NaFeF4 (P-1)
functional: r2SCAN+U
calculated density: 3.25 g/cm³
decomposition energy ΔEd (compound minus competing phases): 52 meV atom⁻¹
experiment: NaFeF4 (NaNbO2F2 type, P21/c): density = 3.28 g/cm³ (single crystal, measured density)

FeRh3 (Pm-3m)
functional: DFT-PBE
calculated energy band gap: 0.0 eV

CoSi2O5 (Pc)
functional: r2SCAN+U
cell volume per atom: 14 Å³/atom

Li2YGa (Pmma)
functional: DFT-PBE
calculated density: 3.30 g/cm³
decomposition energy ΔEd (compound minus competing phases): 22 meV atom⁻¹
cohesive energy: 2.82 eV per atom
electronic density of states at the Fermi level N(EF): 0.56 per eV per atom